DFT results

1. Mo2 S1 Se3, nanosheet: HSE03 (remark: doubtful) E_vac − E_VBM 5.6 eV
2. NbMo3 in P2/m: PBEsol (remark: without LO-TO splitting) maximum zone-center phonon frequency (no LO-TO splitting) 266 cm-1